Computed values

Task: estimate the PW6B95-D3(BJ)//ωB97X-D3(BJ) result for the reactant complex of the gas-phase oxidative addition RhCp(CO) + H2S → RhHCp(SH)(CO) (singlet) (remark: not checked against measurements).
Answer: relative enthalpy ΔH at 298 K (isolated reactants taken as zero) -125.5 kJ/mol

Q: What does r²SCAN-D4//ωB97X-D3(BJ) give for the reactant complex of the gas-phase ligand exchange Sn(CH3)Cl3 + Al(CH3)3 → Sn(CH3)2Cl2 + Al(CH3)2Cl (singlet) (remark: not checked against measurements)?
A: The relative enthalpy ΔH at 298 K (isolated reactants taken as zero) is -32.0 kJ/mol.

Task: estimate the PW6B95-D3(BJ)//ωB97X-D3(BJ) result for the product complex of the gas-phase reaction Si(CH3)2(N(CH3)2)2 + Si(OH)3(Si(OH)3) → Si(CH3)2(N(CH3)2)(Si(OH)3) + Si(OH)3(N(CH3)2) (singlet; second reactant: a molecular model of an oxygen vacancy, which is an Si-Si bond; surface modeled: silica) (remark: not checked against measurements).
Answer: relative enthalpy ΔH at 298 K (isolated reactants taken as zero) -76.3 kJ/mol

Q: What does PBE0-D3(BJ)//ωB97X-D3(BJ) give for the product complex of the gas-phase ligand exchange TaH3I2 + AlH3 → TaH4I + AlH2I (singlet) (remark: not checked against measurements)?
A: The relative enthalpy ΔH at 298 K (isolated reactants taken as zero) is -163.0 kJ/mol.

Task: estimate the r²SCAN-D4//ωB97X-D3(BJ) result for the precursor complex for the gas-phase TaCl5 + SiHCl → Ta(SiHCl2)Cl4 insertion (singlet) (remark: not checked against measurements).
Answer: relative enthalpy ΔH at 298 K (isolated reactants taken as zero) -103.7 kJ/mol

Task: estimate the PW6B95-D3(BJ)//ωB97X-D3(BJ) result for the post-reaction complex of the ligand exchange Ga(CH3)2F + Al(CH3)3 → Ga(CH3)3 + Al(CH3)2F in the gas phase (singlet) (remark: not checked against measurements).
Answer: relative enthalpy ΔH at 298 K (isolated reactants taken as zero) -145.5 kJ/mol

Task: estimate the r²SCAN-D4//ωB97X-D3(BJ) result for the pre-reactive complex for the protonolysis reaction BBr3 + (CH3)3CNH2 → BBr2NHC(CH3)3 + HBr in the gas phase (singlet) (remark: not checked against measurements).
Answer: relative enthalpy ΔH at 298 K (isolated reactants taken as zero) -112.5 kJ/mol

Q: What does PW6B95-D3(BJ)//ωB97X-D3(BJ) give for the pre-abstraction complex for Ti(CH3)Cl3 + SiCl3 → Ti(CH3)Cl2 + SiCl4 (gas phase) (doublet) (remark: not checked against measurements)?
A: The relative enthalpy ΔH at 298 K (isolated reactants taken as zero) is -25.1 kJ/mol.

Task: estimate the r²SCAN-D4//ωB97X-D3(BJ) result for an intermediate in the gas-phase ligand-exchange reaction ScCl3 + Ga(CH3)3 → Sc(CH3)Cl2 + Ga(CH3)2Cl (singlet, with both the old and the new bonds) (remark: not checked against measurements).
Answer: relative enthalpy ΔH at 298 K (isolated reactants taken as zero) -125.5 kJ/mol

Task: estimate the r²SCAN-D4//ωB97X-D3(BJ) result for the pre-reactive complex for the oxidative addition reaction PtCl2(CO)2 + HF → PtHCl2F(CO)2 in the gas phase (singlet) (remark: not checked against measurements).
Answer: relative enthalpy ΔH at 298 K (isolated reactants taken as zero) -25.8 kJ/mol

Q: What does r²SCAN-D4//ωB97X-D3(BJ) give for an intermediate in the gas-phase reaction MoOF4 + Si(OSiH3)3 → MoF4 + Si(O)(OSiH3)3 (doublet, with both the old and the new bonds; second reactant: a molecular model of an E′ centre, which is a threefold Si with an unpaired electron; surface modeled: silica) (remark: not checked against measurements)?
A: The relative enthalpy ΔH at 298 K (isolated reactants taken as zero) is -247.3 kJ/mol.

Q: What does r²SCAN-D4//ωB97X-D3(BJ) give for the product complex of the gas-phase ligand exchange Ta(CH3O)2(CH3)3 + Al(CH3)3 → Ta(CH3O)(CH3)4 + Al(CH3O)(CH3)2 (singlet) (remark: not checked against measurements)?
A: The relative enthalpy ΔH at 298 K (isolated reactants taken as zero) is -93.0 kJ/mol.

Q: What does PBE0-D3(BJ)//ωB97X-D3(BJ) give for the reactant complex of the gas-phase protolysis MoCp2Cl2 + HCOOH → Mo(HCOO)CpCl2 + CpH (singlet) (remark: not checked against measurements)?
A: The relative enthalpy ΔH at 298 K (isolated reactants taken as zero) is -54.3 kJ/mol.

Task: estimate the PBE0-D3(BJ)//ωB97X-D3(BJ) result for the reactant complex of the gas-phase oxidative addition Cu(hfac) + H2O → CuH(hfac)(OH) (singlet; hfac: hexafluoroacetylacetonate) (remark: not checked against measurements).
Answer: relative enthalpy ΔH at 298 K (isolated reactants taken as zero) -77.8 kJ/mol

Q: What does r²SCAN-D4//ωB97X-D3(BJ) give for the reactant complex of the gas-phase protolysis WH2Cp2 + CH3CH2OH → WH2(CH3CH2O)Cp + CpH (singlet) (remark: not checked against measurements)?
A: The relative enthalpy ΔH at 298 K (isolated reactants taken as zero) is -30.1 kJ/mol.

Q: What does r²SCAN-D4//ωB97X-D3(BJ) give for the reactant complex of the gas-phase addition MoO2Cl2 + SiH3N(CH3)2 → MoO(N(CH3)2)(SiH3O)Cl2 (singlet) (remark: not checked against measurements)?
A: The relative enthalpy ΔH at 298 K (isolated reactants taken as zero) is -56.1 kJ/mol.

Task: estimate the PW6B95-D3(BJ)//ωB97X-D3(BJ) result for the reactant complex of the gas-phase protolysis NbH3Cp2 + HI → NbH3CpI + CpH (singlet) (remark: not checked against measurements).
Answer: relative enthalpy ΔH at 298 K (isolated reactants taken as zero) -27.7 kJ/mol

Task: estimate the PW6B95-D3(BJ)//ωB97X-D3(BJ) result for the RC for the gas-phase protolysis MoOCl3 + (CH3)2NNH2 → MoO(CH3N(CH3)NH)Cl2 + HCl (doublet) (remark: not checked against measurements).
Answer: relative enthalpy ΔH at 298 K (isolated reactants taken as zero) -129.8 kJ/mol

Task: estimate the r²SCAN-D4//ωB97X-D3(BJ) result for the pre-reactive complex for the protonolysis reaction Hf(OH)I3 + H2O → Hf(OH)2I2 + HI in the gas phase (singlet) (remark: not checked against measurements).
Answer: relative enthalpy ΔH at 298 K (isolated reactants taken as zero) -64.9 kJ/mol

Q: What does PW6B95-D3(BJ)//ωB97X-D3(BJ) give for the reactant complex of the gas-phase abstraction Ru(C2H5)Cp(CO)2 + Br → Ru(CH3CH)Cp(CO)2 + HBr (doublet) (remark: not checked against measurements)?
A: The relative enthalpy ΔH at 298 K (isolated reactants taken as zero) is -74.1 kJ/mol.

Task: estimate the r²SCAN-D4//ωB97X-D3(BJ) result for the reactant complex of the gas-phase protolysis AlF3 + CH3C(O)OH → Al(CH3C(O)O)F2 + HF (singlet) (remark: not checked against measurements).
Answer: relative enthalpy ΔH at 298 K (isolated reactants taken as zero) -181.5 kJ/mol

Q: What does PBE0-D3(BJ)//ωB97X-D3(BJ) give for the product complex of the gas-phase silylation Sc(Me-amd)Cp2 + SiH4 → Sc(Me-amd)(SiH3)Cp + CpH (singlet; Me-amd: N,N'-dimethylacetamidinate) (remark: not checked against measurements)?
A: The relative enthalpy ΔH at 298 K (isolated reactants taken as zero) is 136.1 kJ/mol.

Q: What does r²SCAN-D4//ωB97X-D3(BJ) give for an intermediate of the gas-phase ligand exchange Ti(CH3)Br3 + Al(CH3)3 → Ti(CH3)2Br2 + Al(CH3)2Br (singlet, with both the old and the new bonds) (remark: not checked against measurements)?
A: The relative enthalpy ΔH at 298 K (isolated reactants taken as zero) is -21.6 kJ/mol.

Task: estimate the PBE0-D3(BJ)//ωB97X-D3(BJ) result for the product complex of the gas-phase abstraction Ni(tmeda)Cl2 + O → Ni(CH3N(CH2)CH2CH2N(CH3)CH3)Cl2 + OH (triplet; tmeda: tetramethylethylenediamine) (remark: not checked against measurements; spin-contaminated).
Answer: relative enthalpy ΔH at 298 K (isolated reactants taken as zero) -150.4 kJ/mol

Q: What does PBE0-D3(BJ)//ωB97X-D3(BJ) give for the reactant complex of the gas-phase protolysis Al(CH3)3 + PH3 → Al(CH3)2(PH2) + CH4 (singlet) (remark: not checked against measurements)?
A: The relative enthalpy ΔH at 298 K (isolated reactants taken as zero) is -47.9 kJ/mol.

Q: What does PBE0-D3(BJ)//ωB97X-D3(BJ) give for the reactant complex of the gas-phase oxidative addition NbHCp2 + N2H4 → NbH(NH2)2Cp2 (triplet) (remark: not checked against measurements)?
A: The relative enthalpy ΔH at 298 K (isolated reactants taken as zero) is -19.4 kJ/mol.

Task: estimate the PBE0-D3(BJ)//ωB97X-D3(BJ) result for the entrance-channel complex of the gas-phase In(CH3)3 + Br → In(CH2)(CH3)2 + HBr abstraction (doublet) (remark: not checked against measurements).
Answer: relative enthalpy ΔH at 298 K (isolated reactants taken as zero) -138.0 kJ/mol

Task: estimate the PBE0-D3(BJ)//ωB97X-D3(BJ) result for the reactant complex of the gas-phase abstraction ReF6 + SiCl3 → ReF5 + SiCl3F (triplet) (remark: not checked against measurements; strong spin-orbit coupling is left out).
Answer: relative enthalpy ΔH at 298 K (isolated reactants taken as zero) -7.3 kJ/mol

Q: What does r²SCAN-D4//ωB97X-D3(BJ) give for the reactant complex of the gas-phase oxidative addition Rh(acac) + HBr → RhH(acac)Br (triplet; acac: acetylacetonate) (remark: not checked against measurements; a ground state's spin is unsure)?
A: The relative enthalpy ΔH at 298 K (isolated reactants taken as zero) is -74.4 kJ/mol.

Task: estimate the PBE0-D3(BJ)//ωB97X-D3(BJ) result for the pre-reactive complex for the protonolysis reaction IrCl(CO)3 + H2O2 → Ir(OOH)(CO)3 + HCl in the gas phase (singlet) (remark: not checked against measurements).
Answer: relative enthalpy ΔH at 298 K (isolated reactants taken as zero) -22.8 kJ/mol

Q: What does PW6B95-D3(BJ)//ωB97X-D3(BJ) give for the reactant complex of the gas-phase abstraction Ir(Me-amd)(CO)2 + OH → Ir(CH3NC(CH2)NCH3)(CO)2 + H2O (doublet; Me-amd: N,N'-dimethylacetamidinate) (remark: not checked against measurements)?
A: The relative enthalpy ΔH at 298 K (isolated reactants taken as zero) is -114.6 kJ/mol.

Q: What does r²SCAN-D4//ωB97X-D3(BJ) give for the pre-reactive complex for the protonolysis reaction RhF6 + PH3 → Rh(PH2)F5 + HF in the gas phase (quartet) (remark: not checked against measurements)?
A: The relative enthalpy ΔH at 298 K (isolated reactants taken as zero) is -79.7 kJ/mol.